DFT results

optB88-vdW//r²SCAN+rVV10 gives the reaction HfCp(OMe)3 → C8H13HfO3* + H* (by C-H scission; HfCp(OMe)3 = (cyclopentadienyl)trimethoxohafnium) at a full inhibitor layer of butanethiol (bound by BuSH → C4H9* + S* + ½ H2; 2.7 per nm²), less one molecule per cell, on clean W(110) surface (lateral cell area: 1.48 nm²) (remark: not checked against measurements) a transition-state energy (relative to the separated reactants) of -0.98 eV, a shift of the transition-state energy by the inhibitor (inhibited less uninhibited surface, each at its best site) of 1.46 eV and a reaction energy (from the separated reactants to the adsorbed products) of -2.25 eV.